{"compound": "Pb3CdSe4", "space_group": "No. 12", "method": "DFT (PBE)", "volume [Å³ per atom]": 28.6}
{"compound": "AuAgGa2", "space_group": "No. 225", "method": "MACE-MPA-0 (machine-learned potential)", "volume [Å³ per atom]": 18.2}
{"compound": "ReSn2S3Se3", "space_group": "No. 156", "method": "rev-vdW-DF2", "volume [Å³ per atom]": 22.8}
{"compound": "NbWMo3", "space_group": "No. 42", "system": "(001)-plane biaxial strain: +1%", "method": "MACE-MPA-0 (machine-learned potential)", "volume [Å³ per atom]": 16.4}